Calculated properties

EAM (force field) predicts that gamma-CuTi in #129 (-1.2% equibiaxial strain in (100)) (remark: without LO-TO splitting) has a maximum zone-center phonon frequency (no LO-TO splitting) of 267 1/cm.

r2SCAN predicts that BaPd in R-3m (remark: without LO-TO splitting) has a maximum zone-center phonon frequency (no LO-TO splitting) of 168 1/cm.